Computed values

compound & system & theory & remark & result \\
\hline
Ir(111)-(2×2)-O (θ = 1/4, fcc sites) & F atom (bonded to N; one of 3 alike) of intact adsorbed NF3, θ = 0.98 nm⁻² & r²SCAN ΔSCF on r²SCAN+rVV10 geometries & its lab check passed, but had no case like this; at best metastable, as a reacted form is lower & F 1s binding energy (referenced to the Fermi level, calibrated to one measured line) 685.88 eV \\
clean Si(100)-p(2×2) with buckled dimers & F atom (in C4F6, which has no bond to the surface; bonded to C; F-C 1.30 Å; one of 2 alike) of reacted octafluorocyclobutane (split into C4F6 (with no bond to the surface) and 2 × F (on Si)), θ = 0.85 nm⁻² & r²SCAN ΔSCF on r²SCAN+rVV10 geometries & its lab check passed, but had no case like this; other products may be lower; less sure, as electrons probably drifted into a level that the hole pulls down & binding energy E$_{b}$ of the fluorine 1s level with respect to the vacuum level of the surface without adsorbates (calibrated to one measured line) 693.94 eV \\
clean RuAl(110) surface & F atom (bonded to Ta, and to Ru of the surface; one of 2 alike) of intact adsorbed TaF5, θ = 1.00 nm⁻² & PBEsol ΔSCF on r²SCAN+rVV10 geometries & its lab check passed, but had no case like this & F 1s binding energy (referenced to the Fermi level, calibrated to one measured line) 684.40 eV \\
amorphous Al$_{2}$O$_{3}$ with a surface fluorine density of 7.2 nm⁻² & F atom (bonded to C; one of 2 alike) of intact adsorbed CHF3, θ = 0.90 nm⁻² & r²SCAN ΔSCF on r²SCAN+rVV10 geometries & its lab check passed, but had no case like this; one small patch, and a learned potential made the glass; the surface is metastable, as it has a lower form & binding energy E$_{b}$ of the fluorine 1s level with respect to the vacuum level of the surface without adsorbates (calibrated to one measured line) 695.30 eV \\
Rh(111) (clean surface) & F atom (bonded to C; one of 2 alike) of intact adsorbed CF2, θ = 1.01 nm⁻² & RPBE ΔSCF on r²SCAN+rVV10 geometries & its lab check passed, but had no case like this & F 1s binding energy (referenced to the Fermi level, calibrated to one measured line) 685.50 eV \\
monoclinic HfO$_{2}$ ($\bar{1}$11) surface after fluorination (18.3 × 10¹⁴ F atoms/cm²) & surface F atom (bonded to Hf; 0.5 Å below the adsorbate-free surface's top heavy atom) beside intact adsorbed acetic acid, θ = 0.76 nm⁻² & PBEsol ΔSCF on r²SCAN+rVV10 geometries & its lab check passed, but had no case like this; the surface is metastable, as it has a lower form; a bond of the surface opens & binding energy E$_{b}$ of the fluorine 1s level with respect to the vacuum level of the surface without adsorbates (calibrated to one measured line) 691.07 eV \\
bare Ru(0001) & F atom (bonded to C; F-C 1.35 Å; one of 3 alike) of intact adsorbed hexafluoroacetylacetone (enol), coverage 0.99 per nm² & RPBE ΔSCF on r²SCAN+rVV10 geometries & its lab check passed, but had no case like this & F 1s binding energy (referenced to the Fermi level, calibrated to one measured line) 687.09 eV \\
nitrided Si(001)/SiO$_{2}$ stack & added F atom (bonded to 1 Si at 1.58 Å; 5.1 Å into the amorphous SiO2 from the interface) at a Si dangling bond (backed by three O) with added F (charge 0; 5.6 Å into the amorphous SiO2 from the interface) in a stack & PBEsol ΔSCF on HSE06 geometries & atoms' shifts narrowly missed their lab check; one small model of the interface & depth of the F 1s core level below the Si valence band maximum, calibrated using one measured XPS peak 686.71 eV \\
bare Cu(111) & F atom (bonded to C) of intact adsorbed CF, coverage 1.14 per nm² & PBEsol ΔSCF on r²SCAN+rVV10 geometries & its lab check passed, but had no case like this & F 1s binding energy (referenced to the Fermi level, calibrated to one measured line) 686.02 eV \\
bare a-InGaZnO$_{4}$ & F atom (bonded to W, and to Ga of the surface) of intact adsorbed WF6, θ = 0.86 nm⁻² & r²SCAN ΔSCF on r²SCAN+rVV10 geometries & its lab check passed, but had no case like this; one small patch, and a learned potential made the glass; partly dissociated, with a bond stretched by over 18%; a bond of the surface opens & binding energy E$_{b}$ of the fluorine 1s level with respect to the vacuum level of the surface without adsorbates (calibrated to one measured line) 691.59 eV \\
pristine (001) facet of C54-type TiSi$_{2}$ & F atom (in C4F3; bonded to C; one of 3 alike) of reacted hexafluorobutadiene (split into C4F3 (on Si and Ti) and 3 × F (on Ti)), θ = 0.64 nm⁻² & PBEsol ΔSCF on r²SCAN+rVV10 geometries & its lab check passed, but had no case like this; the thin slab distorts; the surface is metastable, as it has a lower form; other products may be lower & F 1s binding energy (referenced to the Fermi level, calibrated to one measured line) 686.21 eV \\
AlN(0001) with 3/4 ML of F (1 ML = one per top-layer Al atom) & surface F atom (bonded to Al, and to Al of the adsorbate; level with the adsorbate-free surface's top heavy atom; one of 2 alike) beside reacted AlCl3 (split into AlCl2 (on Al and F) and Cl (on Al)), θ = 1.00 nm⁻² & HSE06 ΔSCF on r²SCAN+rVV10 geometries & its lab check passed, but had no case like this; the slab has an unscreened polarization field; the slab's own field lowers the top's lines by roughly 0.55 eV against the substrate's; other products may be lower & binding energy E$_{b}$ of the fluorine 1s level with respect to the vacuum level of the surface without adsorbates (calibrated to one measured line) 693.68 eV \\